First-principles data

When interstitial H near the interface of amorphous HfO2 on amorphous SiO2 (0.8 Å into the amorphous SiO2 from interface 1, bonded to 1 O at charge +1, bonded to 1 Hf at charge -1) is calculated with TASK (remark: one site in one model; shallow levels aren't counted; includes a wider rearrangement of the stack), the lowest-formation-energy charge state with the Fermi level at the valence band edge of amorphous HfO₂ is 1 e and the most stable charge state when EF lies at the CBM of a-HfO₂ is -1 e.
We ran TASK on vacant O site near the boundary between non-crystalline HfO₂ and non-crystalline Al₂O₃ (4.2 Å into the amorphous Al2O3 from interface 2, at a site bonded to 3 Al) (remark: one site in one model; shallow levels aren't counted; a nearby site is lower; a lower state of another sort isn't counted; a lower structure may be missing) and found that its lowest-formation-energy charge state with the Fermi level at the valence band edge of amorphous HfO₂ is 2 e and its most stable charge state when EF lies at the CBM of a-HfO₂ is 0.00 e.